We ran GGA-PBEsol on the band of the C-C stretch of CH3 bonded to C (one mode per cell) at the reacting site after the step O-SiMe3* + AlMe2(OiPr) → O-AlMe(OiPr)* + SiMe4 (earlier: SiMe3(NMe2) binds at O-H and loses NMe2 as HNMe2) on SiO<sub>2</sub>(101) (α-cristobalite, 4.9 single silanols/nm²) (1.6 nm² surface cell) (remark: not checked against measurements; the product may have lower forms) and found that its IR intensity per cell with the field normal to the surface is 0.2 km/mol. When the band of the rock of BH2 bonded to two Ge (mixed with the twist of BH2 bonded to two Ge; one mode per cell) at the reacting site after the step B2H6(g) → BH3* + BH3(g) (at two bonded surface atoms (bare Ge and bare Ge)) on otherwise hydrogen-terminated Si(110) surface (1.3 nm² surface cell) is calculated with r2SCAN+rVV10 (remark: not checked against measurements; the product may have lower forms), the IR intensity per cell with the field normal to the surface is 0.7 km/mol. We ran GGA-PBEsol on the band of the Mo-N stretch of N bonded to C and Mo (mixed with the C-N stretch of N bonded to C and Mo; bend of NH bonded to Mo and Si; one mode per cell) at the reacting site after the step N-H* + Mo(NtBu)2(NMe2)2 → N-Mo(NtBu)2(NMe2)* + HNMe2 on β-Si3N4(0001) with 6.0 NH2 and 6.0 NH per nm² (1.5 nm² cell) (remark: not checked against measurements; the product may have lower forms) and found that its IR intensity per cell with the field normal to the surface is 30 km/mol. When the band of the umbrella of CH3 bonded to Sn (2 modes per cell) at the reacting site after the step O-SnMe3* + H2O → O-SnMe2(OH)* + CH4 (earlier: SnMe4 binds at O-H and loses Me as CH4) on amorphous InGaZnO<sub>4</sub> surface with 6.9 OH groups per nm² (1.2 nm² surface cell) is calculated with rev-vdW-DF2 (remark: not checked against measurements; one small patch, and a learned potential made the glass; the product may have lower forms), the IR intensity per cell with the field normal to the surface is 0.7 km/mol. We ran rev-vdW-DF2 on the band of the bend of OH bonded to two Hf and Mo (the lower in wavenumber of 2 such; one mode per cell) at the reacting site after the step O-H* + MoO2Cl2 → O-MoO2Cl* + HCl on hydroxylated monoclinic HfO<sub>2</sub>(001) slab carrying 7.6 bridging OH groups per square nanometer (1.1 nm² surface cell) (remark: not checked against measurements; the product may have lower forms; less sure, as it couples to atoms that were held) and found that its IR intensity per cell with the field normal to the surface is 11 km/mol.